Computed values

## RbGeH (P21/m)
HSE results
calculated band gap Eg: 0.97 eV

## orthorhombic VCr₂C₂ (Cmcm, no. 63)
GGA-PBEsol results
bulk modulus B: 316 GPa

## orthorhombic AgSbS (Pnma, no. 62)
r2SCAN+rVV10 results
bulk modulus B: 50 GPa

## MgNi3Ga2 (P63/mmc)
r²SCAN results
bulk modulus B: 132 GPa

## CdAsP (I212121)
HSE results
magnetic moment per atom: 0.00 μ_B/atom

## B20 manganese monosilicide (P2₁3, no. 198), (110) slab
r²SCAN results
work function: 4.93 eV

## TiTaAlC (P63mc)
r²SCAN results
bulk modulus B: 178 GPa

## hexagonal MnCu₄In (P6₃mc, no. 186)
r²SCAN results
mass density: 8.55 g cm⁻³
signed distance to the hull of all other phases (positive above): -11 meV per atom
cohesive energy Ec: 3.60 eV atom⁻¹
electronic density of states at the Fermi level N(EF): 0.27 per eV per atom

## tetragonal dichromium boride (I4/mcm, no. 140)
r²SCAN results
mass density: 6.88 g cm⁻³
signed distance to the hull of all other phases (positive above): 66 meV per atom
cohesive energy Ec: 4.61 eV atom⁻¹
electronic density of states at the Fermi level N(EF): 0.71 per eV per atom
experiment: density = 6.53 g/cm³ (tetragonal)

## monoclinic Cu(C₄H₄N₂)(NO₃)₂·2H₂O (C2/c, no. 15)
Slack's formula on r2SCAN+rVV10's elastic constants results
lattice thermal conductivity at 300 K from the Slack model: 0.4 W/m·K

## trigonal HfZr₂Rh₃ (P3̄m1, no. 164)
GGA-PBEsol results
bulk modulus B: 183 GPa

## trigonal CaBe₂P₂ (P3̄m1, no. 164), (0001) slab
r²SCAN results
surface energy per unit area: 0.68 J/m²

## KNaZn3O4 (Cm), (001) surface
r²SCAN results
surface energy per unit area: 0.67 J/m²

## orthorhombic CdVO₃ (Pnma, no. 62), (111) slab
r²SCAN results
surface energy per unit area: 0.82 J/m²

## cubic cobalt antimony sulfide (P2₁3, no. 198)
r2SCAN+rVV10 results
mass density: 7.21 g cm⁻³
signed distance to the hull of all other phases (positive above): 17 meV per atom
cohesive energy Ec: 4.01 eV atom⁻¹
experiment: density = 7.08 g/cm³ (ullmannite type, high-pressure modification, 298 K, X-ray density)

## Ba2BiIrO6 (R-3)
r²SCAN results
magnetic moment per atom: 0.00 μ_B/atom

## SrB2Se4 (I422)
HSE06+D3 results
magnetic moment per atom: 0.00 μ_B/atom

## MnTaOF5·4H2O (P21)
r2SCAN+U+rVV10 results
modulus of rigidity (G): 16 GPa
E-modulus: 37 GPa

## orthorhombic Sc₄AgAl₃ (Pmmm, no. 47), (112) slab
r²SCAN results
work function: 3.76 eV

## monoclinic Mn₃RhAs₄ (P2/m, no. 10), (101) slab
r²SCAN results
surface energy per unit area: 0.85 J/m²

## rhombohedral Mn₂FeTaO₆ (R3, no. 146)
HSE results
calculated band gap Eg: 2.88 eV

## tetragonal MnZnGe (P4/nmm, no. 129)
PBEsol+DMFT at 600 K with a fixed double counting results
magnetic-ion contribution to the states at the poorer edge of the DMFT gap (0 if there is no gap or a wide band sets it): 0.00 %
average long-lived magnetic moment of the Mn atoms from DMFT: 2.59 Bohr magnetons

## monoclinic Hg₂CdS₃ (Cc, no. 9), (110) slab
r2SCAN+rVV10 results
surface energy per unit area: 0.51 J/m²

## cubic MgRhSb (F4̄3m, no. 216)
r²SCAN results
E_form: -0.57 eV atom⁻¹

## monoclinic CaSi₇N₁₀ (Pc, no. 7)
diffusion Monte Carlo on cohesion (with LDA's fixed nodes) results
DMC atomization energy per atom: 5.91 eV atom⁻¹

## rhombohedral RbCrF₆ (R3̄, no. 148)
r2SCAN+U results
mass density: 3.49 g cm⁻³
signed distance to the hull of all other phases (positive above): -53 meV per atom

## monoclinic SrPr₂Si₂S₈ (Cc, no. 9)
G0W0 from HSE06 results
remark: 4f levels left out
lowest direct HSE06+G0W0 bandgap: 4.70 eV
minimum direct gap minus fundamental gap (G0W0 on HSE06): 0.00 eV

## tetragonal Ti₂NbTl (P4/mmm, no. 123), temperature: 300
r²SCAN results
remark: without scattering by electrons; metallic, and in good metals electrons carry most of the heat; the lattice part leaves out scattering by electrons, so may be too high
r2SCAN-BTE phonon thermal conductivity at 300 K, maximised over all directions: 9.47 W/m·K
isotopically pure average lattice thermal conductivity at 300 K (r2SCAN, BTE): 8.07 W/m·K
BTE-calculated LTC along the a axis at 300 K using r2SCAN: 9.47 W/m·K
lattice contribution to the thermal conductivity along b at 300 K (Boltzmann transport, r2SCAN meta-GGA): 9.47 W/m·K
c-axis κ_lat at 300 K from first-principles Boltzmann transport (r²SCAN): 4.82 W/m·K

## monoclinic SrInF₅ (C2/c, no. 15)
r²SCAN results
V/N: 12.7 Å³ per atom

## orthorhombic sodium thiocyanate (Pnma, no. 62), (111) slab
r²SCAN results
surface energy per unit area: 0.17 J/m²

## cubic Zr₃MoN₄ (Pm3̄m, no. 221)
r²SCAN results
mass density: 7.57 g cm⁻³
signed distance to the hull of all other phases (positive above): 116 meV per atom
cohesive energy Ec: 6.73 eV atom⁻¹
electronic density of states at the Fermi level N(EF): 0.32 per eV per atom

## orthorhombic MnPd₆Zn₅ (Cmmm, no. 65), (010) slab
r²SCAN results
surface energy per unit area: 1.51 J/m²